Calculated properties

When La2InO2 (I4/mmm) (on the lattice of La2BiO2) is calculated with r2SCAN meta-GGA, the density of states within about 0.2 eV of the Fermi level is 0.979 states/eV per atom.